DFT results

We ran transition-state theory on rev-vdW-DF2//r2SCAN+rVV10 on tricarbonyl(trimethylenemethane)ruthenium adsorbed on a full inhibitor layer of 1,3-dimethylimidazol-2-ylidene (bound by IMe + H* → C5H9N2*; 0.7 per nm²) on amorphous SiO2 surface bearing 4.1 OH groups per nm² (1.45 nm² supercell, gas pressure 10 Pa) (remark: not checked against measurements; one patch of a glass that a learned potential made; the slab has a lower form; with estimated vibrations) and found that its log₁₀ of the equilibrium fractional surface coverage of the undissociated molecule at 250 °C, reactions excluded is -8.3.